Calculated properties

MgTiOs2 in Cmmm; r2SCAN; calculated VBM–CBM gap: 0.00 eV
Rh5Ge2Si in Pbam; HSE06 (remark: doubtful: it includes the strain energy of another functional's geometry); E_form: -0.79 eV per atom
Al4NAsBiSb in Pm; r2SCAN; density: 4.578 g/cm³; mean nearest-neighbour (NN) spacing: 2.291 angstrom; cell length a: 7.395 angstrom; cell parameter along the b axis: 4.083 angstrom; unit-cell parameter c: 13.20 angstrom; interaxial angle β in the conventional cell: 106.2 deg
ScCuSnS3 in P21/m, neutral Sn interstitial, 36-atom cell, from the pure elements; r2SCAN (remark: doubtful: the cell, or its vacuum, may be too small for this result); E_f: 2.15 eV
Sc3HfC2Sb2 in P3m1; PET-OMat-S (machine-learned potential); elastic modulus C44: 62.90 GPa; Voigt-Reuss-Hill Poisson ratio ν_VRH: 0.247; longitudinal wave velocity of the polycrystalline aggregate: 5.358 km/s; polycrystalline transverse sound velocity: 3.104 km/s; elastic-constant Debye temperature TD: 391.9 K
Ga5AlAs2Sb4 in Cm, neutral H interstitial (H(i)), 36-atom cell; PBEsol; calculated occupied-unoccupied gap: 0.000 eV
PdAgSn2, (11-20) film, about 10 Å thick, with Ga for the outermost Sn; HSEsol; calculated VBM–CBM gap: 0.00 eV
Sr2ZnNBi in P21/m, (010) slab, 8.4 Å film; r2SCAN; γ_surf: 0.76 J m-2
YNi2Zn4 in P42/mnm; MACE-MPA-0 (machine-learned potential); elastic modulus C44: 40.34 GPa; Voigt-Reuss-Hill Poisson ratio ν_VRH: 0.349; longitudinal wave velocity of the polycrystalline aggregate: 4.290 km/s; polycrystalline transverse sound velocity: 2.066 km/s; elastic-constant Debye temperature TD: 276.8 K
Zr4Zn2In5 in P2/m; optPBE-vdW; average DOS within approximately ±0.4 eV of the Fermi level: 0.479 states/eV per atom
SnSi2Ge3 in Pm, Ga substituting for Si (site 4 of 4), 25% Ga; rSCAN; calculated occupied-unoccupied gap: 0.000 eV
Pb3SnSe4 in Pmn21, neutral Se vacancy (V(Se)) (site 3 of 3), 32-atom cell, from the pure elements; BEEF-vdW (remark: doubtful: it includes the strain energy of another functional's geometry); E_f: 2.19 eV